DFT results

Within vdW-DF-C09, monoclinic MoHfGaAlO$_8$ in No. 8 (+2.4% biaxial strain in the (010) plane) is found to have a strain-induced change in total energy of 13.52 meV/atom and an average in-plane normal stress (+ tensile, − compressive) of 6.892 GPa. Within GGA-PBEsol, zinc blende BP (-3% biaxial strain in the (111) plane) is found to have a strain-induced change in total energy of 31.79 meV/atom and an average in-plane normal stress (+ tensile, − compressive) of -15.40 GPa. Within GFN1-xTB (tight binding), monoclinic Sn$_2$Ge$_3$Si$_3$ in No. 8 (+1.6% uniaxial strain along [001]) is found to have a strain-induced change in total energy of 1.555 meV/atom and a uniaxial normal stress (compression negative) of 1.244 GPa. hexagonal Fe$_4$MnV in No. 187 (+1.5% biaxial strain in the (0001) plane) was studied in MACE-MPA-0 (machine-learned potential), where its strain-induced change in total energy equals 4.521 meV/atom and its average in-plane normal stress (+ tensile, − compressive) equals 3.918 GPa. rock salt HfN in No. 225 (-1.2% biaxial strain in the (001) plane) was studied in PET-OMat-S (machine-learned potential), where its strain-induced change in total energy equals 6.350 meV/atom and its average in-plane normal stress (+ tensile, − compressive) equals -7.525 GPa. Ag3Sb in P-6m2 (-2% biaxial strain in the (0001) plane) was studied in AM05, where its strain-induced change in total energy equals 7.631 meV/atom and its average in-plane normal stress (+ tensile, − compressive) equals -3.395 GPa. Within GGA-PBEsol, 2H-Ge (+1.2% biaxial strain in the (0001) plane) is found to have a strain-induced change in total energy of 3.186 meV/atom and an average in-plane normal stress (+ tensile, − compressive) of 1.821 GPa. Within GGA-PBE, CdZn5O6 in Pmm2 (+2.4% biaxial strain in the (001) plane) is found to have a strain-induced change in total energy of 3.876 meV/atom and an average in-plane normal stress (+ tensile, − compressive) of 1.959 GPa. A sheet of Ti$_2$Se$_3$S (+1.5% biaxial strain in its plane) was studied in GGA-PBE, where its strain-induced change in total energy equals 4.595 meV/atom and its average in-plane stress (tensile positive) equals 1.433 N/m. orthorhombic In$_5$P$_2$As$_2$Sb in No. 44 (+3% biaxial strain in the (001) plane, other dimensions held) was studied in GFN1-xTB (tight binding), where its strain-induced change in total energy equals 17.73 meV/atom and its average in-plane normal stress (+ tensile, − compressive) equals 3.112 GPa. Within GFN1-xTB (tight binding), WMo3S4Se4 in P3m1 (-1.5% uniaxial strain along [11-20]) (remark: doubtful: it relaxed to a cell whose proportions differ from the given one's by over 8%) is found to have a strain-induced change in total energy of 1.963 meV/atom and a uniaxial normal stress (compression negative) of -2.294 GPa. Within GGA-PBE, beta-NaS in P63/mmc (+0.5% uniaxial strain along [0001]) is found to have a strain-induced change in total energy of 0.075 meV/atom and a uniaxial normal stress (compression negative) of 0.242 GPa. Within GGA-PBE, rhombohedral In$_3$AlO$_6$ in No. 146 (+1.6% biaxial strain in the (0001) plane, other dimensions held) is found to have a strain-induced change in total energy of 7.743 meV/atom and an average in-plane normal stress (+ tensile, − compressive) of 6.527 GPa. W3Mo5N8 in Cm (+1.5% uniaxial strain along [001], other dimensions held) was studied in PET-OMat-S (machine-learned potential), where its strain-induced change in total energy equals 4.687 meV/atom and its uniaxial normal stress (compression negative) equals 9.793 GPa. Within PET-MAD-S 1.6 (machine-learned potential), cubic Cs$_4$SeS$_4$ in No. 215 (+3% biaxial strain in the (111) plane) is found to have a strain-induced change in total energy of 4.585 meV/atom and an average in-plane normal stress (+ tensile, − compressive) of 0.646 GPa. trigonal Sn$_2$GeSi in No. 156 (+3% uniaxial strain along [0001]) was studied in GFN1-xTB (tight binding), where its strain-induced change in total energy equals 6.146 meV/atom and its uniaxial normal stress (compression negative) equals 2.108 GPa. tetragonal ZrHf$_3$O$_8$ in No. 115 (-1% biaxial strain in the (100) plane) was studied in r²SCAN, where its strain-induced change in total energy equals 2.429 meV/atom and its average in-plane normal stress (+ tensile, − compressive) equals -3.261 GPa. Within GGA-PBEsol, BaSrTi2O6 in R3m (-0.75% biaxial strain in the (0001) plane) is found to have a strain-induced change in total energy of 1.670 meV/atom and an average in-plane normal stress (+ tensile, − compressive) of -2.688 GPa. Within PET-OMAD-S (machine-learned potential), SnSb2Te4 in I-4m2 (-3% uniaxial strain along [001]) is found to have a strain-induced change in total energy of 9.915 meV/atom and a uniaxial normal stress (compression negative) of -3.431 GPa. Within SevenNet-0 (machine-learned potential), trigonal Ge$_5$Si$_3$ in No. 156 (+0.8% uniaxial strain along [1-100]) is found to have a strain-induced change in total energy of 0.337 meV/atom and a uniaxial normal stress (compression negative) of 0.604 GPa. monoclinic Sn$_4$AuPd$_6$Ag in No. 12 (+1% biaxial strain in the (001) plane) was studied in PET-OMAD-S (machine-learned potential), where its strain-induced change in total energy equals 0.768 meV/atom and its average in-plane normal stress (+ tensile, − compressive) equals 0.744 GPa. Within GGA-PBE, GaAlP2 in P3m1 (-1% uniaxial strain along [1-100]) is found to have a strain-induced change in total energy of 0.843 meV/atom and a uniaxial normal stress (compression negative) of -1.267 GPa. rhombohedral Cd$_5$SSe$_2$Te$_2$ in No. 160 (-0.5% uniaxial strain along [0001]) was studied in SevenNet-0 (machine-learned potential), where its strain-induced change in total energy equals 0.108 meV/atom and its uniaxial normal stress (compression negative) equals -0.219 GPa. monoclinic Ga$_3$PAs$_2$ in No. 8 (+1.2% uniaxial strain along [001]) was studied in SevenNet-l3i5 (machine-learned potential), where its strain-induced change in total energy equals 0.776 meV/atom and its uniaxial normal stress (compression negative) equals 0.925 GPa. rhombohedral Bi$_2$Se$_3$ in No. 166 (+3% biaxial strain in the (0001) plane) was studied in PET-OMat-S+D3(BJ) (machine-learned potential), where its strain-induced change in total energy equals 11.75 meV/atom and its average in-plane normal stress (+ tensile, − compressive) equals 2.042 GPa. Within PET-MAD-S 1.6 (machine-learned potential), cubic PbCsBr$_3$ in No. 221 (-1.5% uniaxial strain along [110]) is found to have a strain-induced change in total energy of 0.465 meV/atom and a uniaxial normal stress (compression negative) of -0.238 GPa. Within DFT-LDA, orthorhombic GeS in Pnma (+3% biaxial strain in the (100) plane) is found to have a strain-induced change in total energy of 11.71 meV/atom and an average in-plane normal stress (+ tensile, − compressive) of 3.012 GPa. Within GGA-PBE, Ag3Zn3CdSn in Pmm2 (+1.6% biaxial strain in the (100) plane) (remark: doubtful) is found to have a strain-induced change in total energy of 3.482 meV/atom. tetragonal Ti$_2$ZrPb$_3$O$_9$ in No. 99 (+2% biaxial strain in the (001) plane, other dimensions held) was studied in GGA-PBEsol, where its strain-induced change in total energy equals 9.583 meV/atom and its average in-plane normal stress (+ tensile, − compressive) equals 5.984 GPa. Sn2Si3 in Cm (-2% biaxial strain in the (001) plane) was studied in r²SCAN, where its strain-induced change in total energy equals 9.071 meV/atom and its average in-plane normal stress (+ tensile, − compressive) equals -2.799 GPa. Within PBE+D3(BJ), tetradymite-type Sb$_2$SeTe$_2$ (+1.6% biaxial strain in the (0001) plane) is found to have a strain-induced change in total energy of 3.593 meV/atom and an average in-plane normal stress (+ tensile, − compressive) of 1.198 GPa. rhombohedral AsFeO$_3$ in No. 160 (+6.75% shear strain between [1-100] and [0001]) was studied in CHGNet 0.3.0 (machine-learned potential), where its strain-induced change in total energy equals 2.100 meV/atom and its shearing stress equals 0.629 GPa.